Calculated properties

crystal & space group & case & theory & remark & result \\
\hline
clean W(110) surface & - & Mo atom (in Cl2MoO; bonded to O and 2 Cl, and to 2 W of the surface) of the adsorbed product of the step MoO2Cl2 → MoOCl2* + O*, coverage 0.88 per nm² & PBEsol ΔSCF on r²SCAN+rVV10 geometries & its lab check passed, but had no case like this; its calibration, in a metal, may not carry over; the product may have lower forms; less sure for a transition metal in a compound & Fermi-referenced Mo 3d5/2 XPS binding energy calibrated to a single measured peak 227.92 eV \\
dissociation of adsorbed AlF₂I into adsorbed AlF₂ and I on the Al/Ni-terminated NiAl(110) surface & - & - & RPBE//rev-vdW-DF2 & - & E_TS relative to the gas-phase reactant -1.00 eV \\
4H-SiC & P63mc & vacancy of C, on the quasi-cubic site of C, net spin 1 μB at charge +1 and 0 μB at charge 0, in a metastable form at charge 0 & HSE06 + one-dimensional multiphonon theory & such values missed their lab check badly, and real capture can be far faster & hole capture cross-section σ_p at 300 K via direct multiphonon emission, defect charge q = 0 before capture 2.7e-18 cm²; hole capture cross-section σ_p at 150 K via direct multiphonon emission, defect charge q = 0 before capture 1.3e-18 cm²; hole capture cross-section σ_p at 450 K via direct multiphonon emission, defect charge q = 0 before capture 6.9e-18 cm²; nonradiative hole capture coefficient at 300 K, direct multiphonon emission, for a centre initially in charge state 0 2.4e-11 cm³/s; E_a of the hole-capture cross-section σ_p(T) around 300 K (initial charge state q = 0) 0.05 eV \\
gas-phase dissociation tBu-dad⁻ → (CH3)3CNCH⁻ + (CH3)3CNCH & - & parent molecule: 1,4-di-tert-butyl-1,4-diazabutadiene & ωB97M-V//ωB97X-D3(BJ) & not checked against measurements & dissociation energy at 0 K 3.37 eV \\
wurtzite Al₀.₆₇Sc₀.₃₃N(0001) film sandwiched between two Pt(111) electrodes under short-circuit boundary conditions & - & 8 cation planes thick, ordered alloy with zigzag chains of the rarer cation, fcc Pt strained to fit the film, abrupt single-domain model, with 1/3 N removed and 1/3 O added for each outermost cation at its top interface, polarized away from the top interface & r²SCAN+rVV10 & not checked against measurements; includes any change in the interface's reconstruction & energy change from the stoichiometric interface (relative to N2 and O2 at 0 K, uncorrected) -3.62 eV per N replaced \\
low-density a-InGaZnO₄ (ρ = 5.53 g/cm³) & - & Ga atom (bonded to 4 O; 3.64 Å from the defect) at interstitial H (charge -1; as H on metal; nearest metals Zn at 1.6 Å, Zn at 1.7 Å, In at 2.3 Å, Ga at 3.3 Å and Zn at 3.5 Å) & r²SCAN & not checked against measurements; a learned potential made the glass; usually not the lowest form at this charge; without the cell's charged background, about 0.2 eV higher per unit of positive charge; with the core hole its sign may differ & Ga 1s binding energy shift in the initial-state approximation, relative to the Ga mean in the pristine film -0.06 eV; Ga 1s binding energy shift in the initial-state approximation, relative to the same atom without the defect -0.17 eV \\
the gas-phase dissociative ionization e⁻ + i-C4H10 → iPr + CH3⁺ + 2 e⁻ & - & parent molecule: isobutane & r²SCAN-D4//ωB97X-D3(BJ) & - & thermochemical threshold E_th(0 K) 13.43 eV \\
copper (111) surface, bare before adsorption, with 13.7 × 10¹⁴ N atoms/cm² adsorbed & - & 0.66 nm² cell & r²SCAN+rVV10 & a rebuilt layer, which a real surface needn't reach; from a provisional projection & ICOHP averaged over the bonds from added N to its Cu neighbours (6 bonded, one or more over 0.6 Å higher than the N) -2.58 eV; mean N–Cu bond index ICOBI for added N located more than 0.6 Å below the topmost of its 6 bonded Cu 0.31 \\
α-cristobalite SiO₂(101) surface with 4.9 Si-H groups per nm² & - & reaction Si-H* + SiMe3(NMe2) → Si-SiMe3* + HNMe2 (SiMe3(NMe2) = (dimethylamino)trimethylsilane), 1.63 nm² cell & optB88-vdW//r²SCAN+rVV10 & r2SCAN+rVV10 missed its lab check on barriers & reaction barrier from the adsorbed state 1.81 eV; apparent activation energy relative to the separated reactants 1.22 eV \\
clean Mo(110) surface & - & reaction Hf(OiPr)4 → Hf(OiPr)3* + OiPr* (Hf(OiPr)4 = tetraisopropoxohafnium), 1.54 nm² cell & r²SCAN+rVV10 & not checked against measurements & ΔE_rxn (separated reactants → adsorbed products, surface annealed) -3.97 eV \\
otherwise H-passivated Si(001)-2×1 surface & - & reaction SnH3* → SnH* + H2(g) (elimination from an adsorbed fragment; the group's H leaves with one of its own H atoms) at the two atoms of one dimer (Ge-SnH3 and Ge-H), 2.36 nm² cell & ωB97M-V//r²SCAN+rVV10 with a CCSD(T) cluster correction & not checked against measurements; the surface rearranged as it relaxed & ΔE_rxn (separated products) 0.67 eV; energy change of reaction up to the adsorbed products 0.54 eV; energy needed to release the adsorbed product into the gas phase 0.14 eV \\
AlN (wurtzite), Sr content 4.17% and Hf content 4.17% of cation sites & - & stress-free, one quasi-random Al44Sr2Hf2N48 cell & r²SCAN & not checked against measurements & unit-cell dimension a 3.165 angstrom; unit-cell edge c 5.031 angstrom \\
amorphous oxide with a metal composition of In:Ga:Zn = 5:1:6 & - & O atom (bonded to 2 In and 1 Zn at 1.91 to 2.12 Å), defect-free, quenched sample 1 & r²SCAN with semicore states & such values missed their lab check; a learned potential made the glass & C_Q (e²qQ/h) of ¹⁷O 2.13 MHz \\
calcium fluoride (CaF₂) & Fm3̄m, #225 & substitutional Na on the Ca site, in its lowest form at each charge & HSE & not checked against measurements & (+/0) donor level above the valence band 0.72 eV; pressure derivative of the (+1/0) level position above the valence-band maximum -16 meV/GPa; pressure dependence of the (+1/0) level depth below E_C, d(E_C − E_T)/dP 92 meV/GPa \\
H-covered Si(110) & - & band of the bend of SiH bonded to Ge and two Si (2 modes per cell) at the reacting site after the step H* + H* → H2(g) (at two bonded surface atoms (Ge-H and Ge-H)), 1.3 nm² cell & r²SCAN+rVV10 & not checked against measurements; this method's intensities are noisy on Si and Ge, and weak ones by twofold or more; the product may have lower forms & per-cell infrared absorption intensity for light polarized normal to the surface 1.2 km/mol \\
isolated system of one neutral iron atom and one neutral tantalum atom & - & lowest electronic state found, relative to the separate atoms & scalar-relativistic r²SCAN & not checked against measurements; lacks spin-orbit coupling, which matters here & two-body interaction energy at 1 Å separation 119.4 eV; two-body interaction energy at 1.1 Å separation 68.05 eV; two-body interaction energy at 1.2 Å separation 37.68 eV; two-body interaction energy at 1.3 Å separation 19.62 eV; two-body interaction energy at 1.4 Å separation 9.020 eV; two-body interaction energy at 1.5 Å separation 3.047 eV \\
decomposition of adsorbed SiCl₂OCH(CH₂N(CH₃)₂)(CH₃) to adsorbed SiClOCH(CH₂N(CH₃)₂)(CH₃) and an adsorbed chlorine atom on the silicon-terminated (111) surface of NiSi₂ & - & - & optB88-vdW//rev-vdW-DF2 & the same calculation in rev-vdW-DF2 missed its lab check & energy barrier for the surface reaction from the adsorbed initial state 0.89 eV \\
tetragonal (P42/nmc) ZrO2 with Ga on 12.5% of the cation sites and F on 6.25% of the anion sites & - & stress-free, one quasi-random Zr28Ga4O60F4 cell & GGA-PBEsol & not checked against measurements; the tetragonal cell is distorted, and is tetragonal only on average & mean optical dielectric constant 5.24 \\
amorphous In-Ga oxide (In:Ga = 1:1) & - & In atom (with a share of the trapped electrons; neighbours O at 2.10, 2.17, 2.31 and 2.37 Å; nearest metal In at 2.78 Å; 2.68 Å from the defect) at interstitial H (charge -1; as a hydroxyl; nearest metals Ga at 2.5 Å, In at 2.7 Å, Ga at 2.8 Å, In at 3.1 Å and Ga at 3.3 Å) & HSE06 on r²SCAN geometries & such values missed their lab check, which had only other elements; a learned potential made the glass; it may ionize in a larger cell; metals trap two of the electrons, and in HSE06 such forms are almost never as stable as charge +1; includes a lasting rearrangement of the glass; the sign means little, as η is near 1 & ¹¹⁵In quadrupolar coupling constant C_Q -350 MHz; EFG asymmetry parameter η 0.89 \\
polar o-Hf₀.₅Zr₀.₅O₂ with 12.5% of the cations replaced by Dy and 3.12% of the O sites left vacant as compensation & - & stress-free, one quasi-random Hf14Zr14Dy4O62 cell & HSE & not checked against measurements & unit-cell dimension a 5.269 angstrom; lattice parameter b 5.088 angstrom; unit-cell edge c 5.137 angstrom \\
hydroxylated monoclinic HfO₂(1̄11) surface with 2.3 terminal and 2.3 bridging OH groups per nm² & - & reaction O-H* + SiMe3(NMe2) → O-SiMe3* + HNMe2 (SiMe3(NMe2) = (dimethylamino)trimethylsilane), 1.31 nm² cell, gas at 10 Pa & transition-state theory on optB88-vdW//r²SCAN+rVV10 & r2SCAN+rVV10 missed its lab check on sticking probabilities; the adsorbed and transition states count from slightly different forms of the surface; the reference surface relaxed to a lower form & Arrhenius activation energy of the surface reaction starting from the adsorbed state at 250 °C 0.80 eV; log k (base 10, k in s⁻¹) for the surface reaction from the adsorbed state at 250 °C 4.9 \\
isolated system of one neutral neon atom and one neutral technetium atom & - & lowest electronic state found, spin-unrestricted & scalar-relativistic ωB97M-V & unlike r2SCAN's & 2M_S at R = 0.2 Å 1 \\
a-HfO₂ with Pt(111) top and bottom electrodes & - & model's 7 O atoms bonded to two Hf and one Pt in the amorphous HfO2 in a stack & PBEsol on r²SCAN geometries & atoms' shifts narrowly missed their lab check; one small model of the interface; the stack has a lower, rebuilt form; the shift's zero is unsure by a few tenths of an eV & mean O 1s binding energy shift in the initial-state approximation, relative to the average binding energy in amorphous HfO₂ at 3–5.5 Å from the metal 0.51 eV; minimum initial-state O 1s core-level shift relative to the mean line in amorphous HfO₂ 3 to 5.5 Å from the metal 0.40 eV; max. initial-state O 1s BE shift vs. the mean BE in a-HfO₂, 3–5.5 Å from the metal 0.61 eV \\
gas-phase reaction ZnMe(CF3) → Zn(CF3) + Me & - & - & PBE0-D3(BJ) & the same calculation in ωB97M-V missed its lab check & bond dissociation enthalpy, ΔH_298 298.7 kJ mol⁻¹; ΔrS(298 K, 1 bar) 149 J/(mol K) \\
aqueous cleavage of the Zn-O bond of Zn(OH)(H2O)2-OGa(OH)2(H2O) (a cluster model of an oxide of In, Ga, Zn or Sn, such as IGZO or ITO) by H2O2 (keeping its O-O bond) & - & 3 further explicit waters, etchant at 1 mol/L, a path on which the metal first binds the new group & ωB97M-V/SMD//B3LYP-D4 & this method missed its lab check; includes the metal's uptake of water; the metal may hold too few waters; forms with a further bridge, which can be much lower, were left out & ΔE_el(separated reactants → reactant complex) -73.8 kJ mol⁻¹; electronic energy ΔE of transition state 1 (2 hydrogen transfers and Zn–O bond formation) referenced to the free reactants -36.9 kJ mol⁻¹; electronic energy, with respect to the isolated reactants, of the intermediate with the bond unbroken and a new group other than H2O bound to the metal centre -75.5 kJ mol⁻¹; TS2 electronic energy (Zn-O bond breaks, vs. free reactants) -50.7 kJ mol⁻¹; electronic energy of the product complex relative to the isolated reactants -53.1 kJ mol⁻¹ \\
ScAl₇N₈ & Cm, #8 & substitutional Sn on the Al site, an ordered alloy, on the 2a site with 4 N neighbours at a mean 1.91 Å & DD-RSH-CAM & this method missed its lab check & (+/-) transition level above the valence band 4.75 eV; (+/-) transition level below the conduction band 1.26 eV \\
amorphous In-Zn mixed oxide with a molar In-to-Zn ratio of 1:1 & - & O atom (neighbours In at 2.10 Å (which has 6 O), In at 2.18 Å (5 O), In at 2.20 Å (6 O), In at 2.22 Å (6 O)), defect-free, quenched sample 1, 1 eV broadening, energy scale calibrated to ZnO's measured peak & LAK with a full core hole on r²SCAN geometries & such values missed their lab check; a learned potential made the glass & onset energy of the oxygen K-edge NEXAFS spectrum at the 0.25 Mb level 531.43 eV; O K-edge XAS centroid (528–548 eV) 538.21 eV; oxygen K-edge absorption peak energy (1st of 2 peaks) 533.9 eV; photon energy of O K-edge absorption peak 2 of 2 538.6 eV \\
hexagonal lanthana & - & vacancy on the La sublattice, charge 0, spin 1/2, about C1 symmetry, nucleus: O with 1 O at 1.33 Å and 2 La at 2.63 to 2.84 Å, part of the defect and with the most spin & HSE & a lower, rearranged state exists; the state is in doubt & net p-electron spin within the atom's projector augmented-wave sphere 0.473 electrons \\
gaseous SiF(OEt) & - & name: ethoxofluorosilicon & ωB97M-V//ωB97X-D3(BJ) & not checked against measurements; the ion is at best metastable & adiabatic electron affinity (AEA) -0.11 eV; vertical photodetachment energy of the anion 0.23 eV \\
one Ag atom on free-standing monolayer h-BN with a single B vacancy whose 3 rim atoms are replaced by O & - & at the transition state for passing through & r²SCAN+rVV10 & - & out-of-plane distance from the center plane of the sheet 0.15 angstrom; net Bader charge of Ag 0.40 e; Ag magnetic moment (Hirshfeld) 0.36 μB; net magnetic moment (spin) 1 μB; r_min(Ag–B) 2.01 angstrom; r_min(Ag–O) 2.17 angstrom \\
gaseous GeI2 & - & name: diiodogermylene & PBE0-D3(BJ)//ωB97X-D3(BJ) & - & VIE 8.87 eV \\
process ZrS₂(g) + e⁻ → ZrS(g) + S⁺(g) + 2e⁻ & - & - & CCSD(T)//ωB97X-D3(BJ) & not checked against measurements; a ground state's spin is unsure & thermochemical threshold E_th(0 K) 15.32 eV \\